* 1T-hafnium disulfide [P-3m1], substitutional Mn impurity at the Hf site: DD-RSH-CAM (remark: this charge state isn't settled) distance from the Mn atom to its nearest neighbour, S (charge +1) 2.44 Å, displacement of the Mn atom from the lattice site (charge +1) 0.01 Å, distance from the Mn atom to its nearest neighbour, S (charge 0) 2.47 Å, displacement of the Mn atom from the lattice site (charge 0) 0.00 Å, distance from the Mn atom to its nearest neighbour, S (charge -1) 2.43 Å, displacement of the Mn atom from the lattice site (charge -1) 0.00 Å